AlCrO3 in P321, #150 / r2SCAN+U / net spin moment: 0.00 μ_B/atom
Si2Sb3 in P-6m2 / r2SCAN+rVV10 / net spin moment: 0.00 μ_B/atom
diantimony trioxide in C2/c, #15 / r2SCAN+U+rVV10 / net spin moment: 0.00 μ_B/atom
Mn2SiTeF6 in C2 / r2SCAN+U / net spin moment: 0.00 μ_B/atom
SnRu2Se4 in Pc, #7 / r2SCAN+rVV10 / net spin moment: 0.00 μ_B/atom
LaNbSn2 in Pmma, #51 / r²SCAN / net spin moment: 0.00 μ_B/atom
V2FeIr in P4/mmm / r²SCAN / net spin moment: 0.13 μ_B/atom
LiAg2VO4 in Pc, #7 / r²SCAN / net spin moment: 0.00 μ_B/atom
TiNb5Mn9Sn5 in I-4, #82 / r²SCAN / net spin moment: 1.28 μ_B/atom
BiInNbTe5 in P3, #143 / r2SCAN+rVV10 (remark: the magnetic order is undecided) / net spin moment: 0.04 μ_B/atom
VAu in I4_1/amd, #141 / r²SCAN / net spin moment: 0.00 μ_B/atom
CaSi2Sb in P2/c, #13 / r²SCAN / net spin moment: 0.00 μ_B/atom
Gd2Mn2O7 in Imma, #74 / r2SCAN+U / net spin moment: 1.82 μ_B/atom
RuIrO3 in P-1, #2 / r²SCAN / net spin moment: 0.00 μ_B/atom
LaAgMgSe3 in Pmmn, #59 / r2SCAN+rVV10 / net spin moment: 0.00 μ_B/atom
YCuO2 in P4/mmm, #123 / r²SCAN / net spin moment: 0.00 μ_B/atom
CaCu4Mn2O8 in I4/mmm, #139 / r2SCAN+U / net spin moment: 0.27 μ_B/atom
ScMgNi5 in R-3m, #166 / r²SCAN (remark: the magnetic order is undecided) / net spin moment: 0.17 μ_B/atom
Ag3GaSnO5 in Cmc2_1, #36 / r2SCAN+rVV10 / net spin moment: 0.00 μ_B/atom
MgHfAl in P-6 / r²SCAN (remark: the magnetic order is undecided) / net spin moment: 0.00 μ_B/atom
SnVO3F in C2/c / r2SCAN+rVV10 / net spin moment: 0.00 μ_B/atom
Pt4Ge in P4/mmm, #123 / r²SCAN (remark: the magnetic order is undecided) / net spin moment: 0.06 μ_B/atom
Co6C9H14Se6 in Cm / r²SCAN / net spin moment: 0.00 μ_B/atom
In7Si2 in Cmce, #64 / r²SCAN / net spin moment: 0.00 μ_B/atom